[TaCl(OH)4(H2O)] species in an aqueous medium, octahedral, singlet / B3LYP-D4/C-PCM with 12 explicit outer waters / mean bond length ⟨Ta–Cl⟩ 2.537 Å / average Ta–O distance to the hydroxo ligands 1.937 Å / average Ta–OH₂ bond length 2.220 Å / number of hydrogen bonds accepted from the solute by outer-shell water molecules 6 / number of HOH···solute hydrogen bonds from the outer waters 4